With PBE, we obtain for ψ-Au₃In₂ a near-Fermi-level density of states (DOS, window half-width ≈ 0.2 eV) of 0.266 states/eV per atom. Calculations on NbNi3 (Pmmn) (+1.5% biaxial strain in the (001) plane) with PBE yield a near-Fermi-level density of states (DOS, window half-width ≈ 0.2 eV) of 0.667 states/eV per atom. With rev-vdW-DF2, we obtain for Mn₂O₅Sb₂ (P3̄m1) (remark: doubtful: the average over energy may be far from the value at the Fermi level itself, and can even change the other way) a near-Fermi-level density of states (DOS, window half-width ≈ 0.2 eV) of 0.120 states/eV per atom and a spin polarization ratio near the Fermi energy of 68.00 %. With PBE, we obtain for AsMnPV (P3m1) a near-Fermi-level density of states (DOS, window half-width ≈ 0.2 eV) of 0.691 states/eV per atom, an average electron speed at the Fermi level of 2.295 10⁵ m/s, a spin polarization ratio near the Fermi energy of -4.80 % and a maximum atom-resolved spin moment of 1.836 μB. Calculations on BaO₃Ta (Pm3̄m) with WC yield a near-Fermi-level density of states (DOS, window half-width ≈ 0.2 eV) of 0.242 states/eV per atom. With PBE, we obtain for RuNiGe2 (P21/m) (-1.2% biaxial strain in the (001) plane) a near-Fermi-level density of states (DOS, window half-width ≈ 0.2 eV) of 0.400 states/eV per atom. Calculations on FeNi₃ (C2/m) with LDA yield a near-Fermi-level density of states (DOS, window half-width ≈ 0.2 eV) of 1.255 states/eV per atom, an average electron speed at the Fermi level of 2.448 10⁵ m/s, a spin polarization ratio near the Fermi energy of -72.19 % and a maximum atom-resolved spin moment of 2.595 μB. Measurements on FeNi3 (Cu3Au type, Pm-3m) find an ordered moment of 2.99 μB (for Fe, ordered state). With rVV10, we obtain for Ge₂Sn (I4̄m2) a near-Fermi-level density of states (DOS, window half-width ≈ 0.2 eV) of 0.108 states/eV per atom.